{"compound": "BaAu₂ intermetallic", "space_group": "P6/mmm", "system": "(0001) facet, terminated by a half-occupied layer of Au, with Ba beneath", "method": "r2SCAN", "scalar surface stress ½ Tr f (positive if tensile) [N/m]": -0.1}
{"compound": "Sm₂Ti₂O₅S₂", "space_group": "I4/mmm", "system": "N(O), 8g site at (0, 0.5, 0.1)", "method": "r2SCAN with HSE06 band edges", "remark": "4f levels left out", "(0/-) CTL above the VBM [eV]": 0.01, "(0/-) CTL below the CBM [eV]": 1.97}
{"compound": "rubidium yttrium fluoride RbY₃F₁₀", "space_group": "Fm3̄m", "system": "(1 0 0) facet, Y-terminated, with a half-occupied layer of Rb and 4 F beneath, from the bulk band edges", "method": "HSE06", "electron affinity [eV]": -0.34}
{"compound": "lanthanum aluminum oxide La₃AlO₆", "space_group": "Cmc2₁", "system": "Zr(La), 8b (0.19, 0.39, 0.04)", "method": "r2SCAN with HSE06 band edges", "ZPL (h⁺ capture at q = 0) [eV]": 4.95, "Franck–Condon shift for hole capture at charge 0 [eV]": 1.13, "mean phonon energy ħω for hole capture at q = 0 [meV]": 57, "S (Huang–Rhys, lower bound) for h⁺ capture at q = 0": 19.9, "classical barrier ΔE_b for non-radiative hole capture in the 0 charge state [eV]": 3.25, "emission peak energy for radiative hole capture in charge state 0 [eV]": 3.83}
{"compound": "yavapaiite-type BaSn(PO₄)₂", "system": "(1 0 0) facet, O-terminated, with O beneath, from the bulk band edges", "method": "HSE06", "ionization energy [eV]": 9.95}
{"compound": "LiNb₃O₈ (lithium triniobate)", "space_group": "P2₁/c", "system": "V(Nb) (q = 0), in the niobium-rich limit, 4e position at fractional coordinates 0.25, 0.75, 0.43", "method": "r2SCAN", "energy of formation [eV]": 13.41}
{"compound": "Sr3Te2S", "space_group": "P-3m1", "system": "(10-10) surface, ending in Sr (out of SrTe) over Te (out of SrTe) and SrS, from the bulk band edges", "method": "HSE06", "ionization energy [eV]": 3.14}
{"compound": "Cd₃TeS₂", "space_group": "Fdd2", "system": "(0 1 0) facet, S-terminated, with Cd₂Te beneath, from the bulk band edges", "method": "HSE06", "electron affinity [eV]": 4.54}
{"compound": "SrGa₂(P₂O₇)₂", "space_group": "P1̄", "system": "(0 0 1) facet, terminated by a half-occupied layer of SrGa, with O beneath", "method": "r2SCAN", "surface energy [J m-2]": 1.17}
{"compound": "palladium silicide PdSi₂", "space_group": "Cmce", "system": "(1 0 0) facet, terminated by a half-occupied layer of Pd, with 2 Si beneath", "method": "r2SCAN", "electron work function [eV]": 4.50}
{"compound": "barium lanthanum oxide Ba₄LaO₅", "space_group": "I4", "system": "(1 0 1) facet, Ba-terminated, with O, Ba, O and La beneath", "method": "r2SCAN", "electron work function [eV]": 2.38}
{"compound": "Rb3SmP2S8", "space_group": "P21", "system": "(10-2) surface, ending in Rb over 2 S, S (out of PS2), Rb, PS (out of PS2) and P, from the bulk band edges", "method": "HSE06", "remark": "4f levels left out", "ionization energy [eV]": 5.09}
{"compound": "α-aluminum oxide", "space_group": "R3̄c", "system": "Ca(Al)-Ga(Al) complex", "method": "HSE06", "E_b (isolated defects minus complex) for (Ca(Al)-Ga(Al)) (q = +2) formed from Ca(Al) (q = +2) + Ga(Al) (q = 0) [eV]": 0.12, "E_b (isolated defects minus complex) for (Ca(Al)-Ga(Al)) (q = +1) formed from Ca(Al) (q = +1) + Ga(Al) (q = 0) [eV]": 0.05, "E_b (isolated defects minus complex) for (Ca(Al)-Ga(Al)) (q = 0) formed from Ca(Al) (q = 0) + Ga(Al) (q = 0) [eV]": 0.07, "E_b (isolated defects minus complex) for (Ca(Al)-Ga(Al)) (q = -1) formed from Ca(Al) (q = -1) + Ga(Al) (q = 0) [eV]": 0.02}
{"compound": "C4H4BrN2NaO3", "space_group": "C2/c", "system": "O vacancy, site 8f at 0.15 0.12 0.37", "method": "r2SCAN+rVV10 with HSE06 band edges", "remark": "further charges may be stable", "ZPL of the conduction-band-to-defect transition (initial charge state +1) [eV]": 4.14, "relaxation energy E_rel (electron capture, initial charge +1) [eV]": 1.16, "average vibrational quantum for electron capture by a centre of charge +1 [meV]": 132, "classical NMP barrier (e⁻ capture, initial charge state +1) [eV]": 1.91, "peak emission energy E_em for electron capture at charge +1 (if radiative) [eV]": 2.98, "300 K emission peak width (FWHM) for capture of a CBM electron by the +1 charge state [eV]": 0.93}
{"compound": "Ag₂ZnSnS₄ (silver zinc tin sulfide)", "space_group": "I4̄2m", "system": "(1 0 1) facet, terminated by a half-occupied layer of Zn, with S beneath, from the bulk band edges", "method": "HSE06", "ionization energy [eV]": 6.18}
{"compound": "V2B3", "space_group": "Cmcm", "system": "dilute Cu solute", "method": "r2SCAN", "remark": "it replaces V; with a chemical potential of -1.53 eV for the replaced atom", "solution energy E_sol (elemental solute reference) [eV]": 1.53}